Simulation summary

r²SCAN+rVV10 predicts that tetragonal SrTiO3(001) (TiO2 termination), clean at the outset, after O→Br exchange of 5.0 O per nm² with 2 Br per O removed (simulation cell with a 1.21 nm² cross-section parallel to the surface) (remark: a rebuilt layer, which a real surface needn't reach) has a mean Bader charge (added Br bonded to 2 Sr and 1 Ti) of -0.68 e, a mean Br-Ti bond length (added Br bonded to 2 Sr and 1 Ti) of 2.631 Å and a mean Br-Sr bond length (added Br bonded to 2 Sr and 1 Ti) of 3.031 Å.
r²SCAN+rVV10 predicts that originally adsorbate-free Si(111) in the (2×2) adatom/rest-atom reconstruction, with 5.2 F nm⁻² added by adsorption (simulation cell with a 1.53 nm² cross-section parallel to the surface) (remark: a rebuilt layer, which a real surface needn't reach) has a mean Bader charge (added F bonded to 1 Si) of -0.87 e and a mean F-Si bond length (added F bonded to 1 Si) of 1.600 Å.
r²SCAN+rVV10 predicts that a rearranged form of fluorinated monoclinic HfO2(-111), with F, after adsorbing 6.1 HF per nm² (1.31 nm² cell) (remark: a rebuilt layer, which a real surface needn't reach) has a mean Bader charge (added H bonded to 1 O) of 0.68 e and a mean H-O bond length (added H bonded to 1 O) of 1.006 Å.
r²SCAN+rVV10 predicts that O-covered ZrN(100) at a coverage of 9.5 O atoms/nm², starting from the clean surface (simulation cell with a 0.84 nm² cross-section parallel to the surface) (remark: a rebuilt layer, which a real surface needn't reach; the slab may be too thin) has a mean Bader charge (added O bonded to 3 Zr) of -1.33 e and a mean O-Zr bond length (added O bonded to 3 Zr) of 2.146 Å.
r²SCAN+rVV10 gives initially bare GaN(10-10), after adsorbing 8.1 Cl per nm² (0.99 nm² cell) (remark: a rebuilt layer, which a real surface needn't reach) a mean Bader charge (added Cl bonded to 1 Ga) of -0.58 e and a mean Cl-Ga bond length (added Cl bonded to 1 Ga) of 2.141 Å.
r²SCAN+rVV10 predicts that F-adsorbed W(100) (θ = 20.0 F/nm², initially adsorbate-free surface) (simulation cell with a 0.80 nm² cross-section parallel to the surface) (remark: a rebuilt layer, which a real surface needn't reach; r2SCAN+rVV10's magnetism here may be an artefact) has a mean Bader charge (added F bonded to 2 W) of -0.68 e and a mean F-W bond length (added F bonded to 2 W) of 2.110 Å.
r²SCAN+rVV10 predicts that Br-adsorbed Rh(100) (θ = 13.9 Br/nm², initially adsorbate-free surface) (simulation cell with a 1.15 nm² cross-section parallel to the surface) (remark: a rebuilt layer, which a real surface needn't reach; its electronic state is in doubt) has a mean Bader charge (added Br bonded to 2 Rh) of -0.33 e and a mean Br-Rh bond length (added Br bonded to 2 Rh) of 2.513 Å.
r²SCAN+rVV10 predicts that fluorinated TiO2(anatase)(101), 5.2 terminal / 5.2 bridging F per nm², with 3.4 O per nm² replaced by 2 F each (simulation cell with a 1.16 nm² cross-section parallel to the surface) (remark: a rebuilt layer, which a real surface needn't reach) has a mean Bader charge (added F bonded to 1 Ti) of -0.57 e and a mean F-Ti bond length (added F bonded to 1 Ti) of 1.743 Å.
r²SCAN+rVV10 predicts that H-adsorbed Ag(111) (θ = 20.8 H/nm², initially adsorbate-free surface) (simulation cell with a 0.86 nm² cross-section parallel to the surface) (remark: a rebuilt layer, which a real surface needn't reach) has a mean Bader charge (added H bonded to 3 Ag) of -0.23 e and a mean H-Ag bond length (added H bonded to 3 Ag) of 1.867 Å.
r²SCAN+rVV10 gives bare m-ZrO2(001) in a rearranged geometry after 1:2 exchange of oxygen for bromine at 5.6 O sites/nm² (simulation cell with a 1.07 nm² cross-section parallel to the surface) (remark: a rebuilt layer, which a real surface needn't reach) a mean Bader charge (added Br bonded to 2 Zr) of -0.61 e and a mean Br-Zr bond length (added Br bonded to 2 Zr) of 2.746 Å.
r²SCAN+rVV10 gives Ge(111), with one H on each top Ge atom, after adsorbing 14.4 O per nm² (1.25 nm² cell) (remark: a rebuilt layer, which a real surface needn't reach) a mean Bader charge (added O bonded to 2 Ge) of -1.28 e and a mean O-Ge bond length (added O bonded to 2 Ge) of 1.775 Å.
r²SCAN+rVV10 gives GeO2(110) (rutile, initially clean) + 8.4 HBr(ads) per nm² (simulation cell with a 1.07 nm² cross-section parallel to the surface) (remark: a rebuilt layer, which a real surface needn't reach; sensitive to the slab's thickness) a mean Bader charge (added Br bonded to 1 Ge) of -0.39 e and a mean Br-Ge bond length (added Br bonded to 1 Ge) of 2.277 Å.
r²SCAN+rVV10 gives AlN(0001) with every outermost Al singly capped (OH:H2O = 3:1), after adsorptive uptake of 1.0 HF nm⁻² (simulation cell with a 1.00 nm² cross-section parallel to the surface) (remark: a rebuilt layer, which a real surface needn't reach; the polar slab has an unscreened field; the starting surface has a lower form) a mean Bader charge (added F bonded to 1 Al) of -0.88 e and a mean F-Al bond length (added F bonded to 1 Al) of 1.668 Å.
r²SCAN+rVV10 predicts that initially bare MgO(100), after replacing 8.5 O per nm² by S (1.41 nm² cell) (remark: a rebuilt layer, which a real surface needn't reach) has a mean Bader charge (added S bonded to 5 Mg, with at least one of those over 0.6 Å above it) of -1.70 e and a mean S-Mg bond length (added S bonded to 5 Mg, with at least one of those over 0.6 Å above it) of 2.452 Å.
r²SCAN+rVV10 gives initially bare α-MoO3(010), after adsorbing 1.5 HCl per nm² (1.29 nm² cell) (remark: the slab may be too thin) a mean Bader charge (added H bonded to 1 Cl) of 0.33 e and a mean H-Cl bond length (added H bonded to 1 Cl) of 1.287 Å.
r²SCAN+rVV10 gives NH2-functionalized reconstructed α-cristobalite SiO2(101) after adsorbing 0.6 HCl per square nanometre (simulation cell with a 1.63 nm² cross-section parallel to the surface) (remark: the surface is metastable, as it has a lower form) a mean Bader charge (added H bonded to 1 N) of 0.43 e and a mean H-N bond length (added H bonded to 1 N) of 1.017 Å.
r²SCAN+rVV10 predicts that 4H-SiC(000-1) (top C atoms each bonded to one H) after replacing 9.2 H/nm² with F (simulation cell with a 0.98 nm² cross-section parallel to the surface) (remark: a rebuilt layer, which a real surface needn't reach; on the hexagonally stacked one of this polytype's two terraces; this coverage is unstable against its neighbours, or a lower structure was missed) has a mean Bader charge (added F bonded to 1 Si) of -0.86 e and a mean F-Si bond length (added F bonded to 1 Si) of 1.588 Å.
r²SCAN+rVV10 gives Br-adsorbed Mo(100) (θ = 1.3 Br/nm², initially adsorbate-free surface) (simulation cell with a 0.79 nm² cross-section parallel to the surface) (remark: a rebuilt layer, which a real surface needn't reach; r2SCAN+rVV10's magnetism here may be an artefact) a mean Bader charge (added Br bonded to 4 Mo) of -0.64 e and a mean Br-Mo bond length (added Br bonded to 4 Mo) of 2.867 Å.